DFT-r2SCAN gives monoclinic Sc<sub>2</sub>Rh<sub>2</sub>Ga<sub>3</sub>Ge in Cm a Sc 3d orbital occupancy per atom of 1.8, a mean energy of the filled scandium 3d states measured from the Fermi level of -2.07 eV, a Rh 4d orbital occupancy per atom of 8.4, a mean energy of the filled rhodium 4d states measured from the Fermi level of -2.73 eV, a Ga 4s orbital occupancy per atom of 1.1 and a mean energy of the filled gallium 4s states measured from the Fermi level of -6.91 eV.
DFT-r2SCAN gives orthorhombic Cu<sub>2</sub>Cr<sub>3</sub>HfS<sub>8</sub> in Pmna a Cu 3d orbital occupancy per atom of 9.6, a mean energy of the filled copper 3d states measured from the Fermi level of -2.04 eV, a Cr 3d orbital occupancy per atom of 4.7, a mean energy of the filled chromium 3d states measured from the Fermi level of -2.33 eV, a Hf 5d orbital occupancy per atom of 2.6 and a S 3p orbital occupancy per atom of 4.7.